DFT results

a collision-limit estimate on r2SCAN-D4//PBE0-D3(BJ) run on the gas-phase reaction ZrCl(OH)3 → Zr(OH)3 + Cl (remark: not checked against measurements) finished: upper bound on log10(k∞/s⁻¹) at 200 °C = -38.8, upper bound on log10(k∞/s⁻¹) at 300 °C = -29.3, upper bound on log10(k∞/s⁻¹) at 400 °C = -22.6
r2SCAN+rVV10 run on initially bare MgO(100) surface at HCl coverage of 8.5 nm⁻², A = 1.41 nm² per surface cell (remark: a rebuilt layer, which a real surface needn't reach; from a provisional projection) finished: initial mean ICOHP of intact Mg–O backbonds, surface Mg later bonded to 1 added Cl = -1.37 eV, bond-averaged ICOHP for intact back bonds from surface Mg with 1 added Cl to neighboring O, after modification = -1.29 eV
rev-vdW-DF2 run on cyclo[CH(O)CH₂CH₂CHCHCH]* on Mo(110) (remark: this method missed its lab check) finished: E_form (ref. H₂O(g), CH₄(g), H₂(g)) = 3.37 eV
r2SCAN+rVV10 run on amorphous SiO₂ surface carrying 4.1 × 10¹⁴ OH/cm², band of the bend of SiH bonded to two Cl and O (mixed with the skeletal bend at SiH bonded to two Cl and O; the higher in wavenumber of 2 such; one mode per cell) at the reacting site before the step O-SiHCl2* + H2O → O-SiHCl(OH)* + HCl (earlier: SiHCl3 binds at O-H and loses Cl as HCl), A_cell = 1.5 nm² (remark: one small patch, and a learned potential made the glass) finished: share of the assigned vibration in the band = 61 %
r2SCAN+rVV10 run on Ca-doped polar orthorhombic HfO₂ (Pca2₁) with Ca on 6.25% of cation sites and charge-compensating vacancies on 3.12% of O sites, fully relaxed, single Hf₃₀Ca₂O₆₂ SQS (remark: not checked against measurements) finished: orientationally averaged ε∞ = 4.61
DFT-r2SCAN run on amorphous In-Ga-Zn oxide (In:Ga:Zn = 1:2:1), O atom (bonded to 1 In, 1 Ga and 1 Zn; 3.87 Å from the defect) at an O vacancy holding one H (charge -1; as H on metal; the missing O was bonded to 3 Ga; nearest metals Ga at 1.4 Å, Zn at 2.0 Å, Ga at 2.3 Å, Zn at 3.0 Å and Ga at 3.2 Å) (remark: such values missed their lab check; a learned potential made the glass; metals trap two of the electrons, and in HSE06 such forms are almost never as stable as charge +1) finished: oxygen-17 quadrupolar coupling C_Q = 6.03 MHz, EFG asymmetry parameter η = 0.04
HSE06-D3(BJ)//r2SCAN+rVV10 run on clean Si(001)-2×1 at an in-plane strain of −1.5%, reaction As (adatom) + Si (top layer) → As (top layer) + Si (adatom) (an adatom's exchange into the top layer), lateral cell area of 2.29 nm² (remark: not checked against measurements) finished: ΔE_rxn = 0.22 eV, reaction energy into the product at the optimal site identified = -0.39 eV
DFT-r2SCAN run on low-density amorphous structure of InGaZnO₄ at 5.24 grams per cubic centimetre, O atom (bonded to 3 In; to 4 In without the defect; 3.01 Å from the defect) at an O vacancy holding one H (charge -1; as H on metal; the missing O was bonded to 2 In and 1 Ga; nearest metals Ga at 1.8 Å, In at 2.2 Å, In at 2.5 Å, Ga at 3.2 Å and In at 3.5 Å) (remark: such values missed their lab check; a learned potential made the glass; metals trap two of the electrons, and in HSE06 such forms are almost never as stable as charge +1; includes a lasting rearrangement of the glass) finished: oxygen-17 quadrupolar coupling C_Q = 5.41 MHz, EFG asymmetry parameter η = 0.59